Computed values

* orthorhombic intermetallic La<sub>5</sub>In in Cmmm: r2SCAN meta-GGA bulk modulus B<sub>0</sub> 28 GPa
* cubic Ra<sub>2</sub>PtScO<sub>6</sub> (radium platinum scandium oxide) in Fm-3m: r2SCAN meta-GGA formation enthalpy -2.4 eV/atom
* tetragonal Ti<sub>2</sub>VB<sub>2</sub> (titanium vanadium boride) in P4/mbm: r2SCAN meta-GGA C<sub>11</sub> 412 GPa, C<sub>12</sub> 83.2 GPa, C<sub>13</sub> 109 GPa, C<sub>33</sub> 338 GPa, C<sub>44</sub> 183 GPa, C<sub>66</sub> 159 GPa
* orthorhombic CsBa<sub>2</sub>NpO<sub>5</sub> (cesium barium neptunium oxide) in Immm: r²SCAN+U average volume per atom 20 Å³ per atom